Computed values

FeAlTa2O8 (P2/m)
functional: r²SCAN+U
calculated band gap: 2.15 eV

LuOF (lutetium oxyfluoride) (R-3m)
functional: G0W0 with spin-orbit coupling
calculated band gap: 7.04 eV

BaCS3 (Pnma)
functional: an optimally tuned hybrid with spin-orbit coupling
calculated band gap: 2.73 eV

Cs2ZrF6 (cesium hexafluorozirconate) (P-3m1)
functional: HSE06 hybrid DFT
calculated band gap: 9.22 eV